Simulation summary

formula	case	theory	remark	log10 k$_{f}$(200 °C) in s⁻¹	log10 k$_{f}$(300 °C) in s⁻¹	log10 k$_{f}$(400 °C) in s⁻¹	log10 of the reverse rate constant in s⁻¹ at 300 °C, per site at unit coverages
the reaction CH3OH* → CH2OH* + H* on Ir(111) precovered with 2.9 PF3 per nm²	1.03 nm² cell	harmonic transition-state theory on r²SCAN+rVV10//rev-vdW-DF2	the same calculation in rev-vdW-DF2 missed its lab check on clean surfaces' barriers	6.2	7.4	8.2	4.9
CHCHC* dissociation into C$_{2}$H$_{2}$* and C* on Rh(100)	-	harmonic transition-state theory on rev-vdW-DF2	this method missed its lab check on barriers	10.6	11.0	11.3	0.2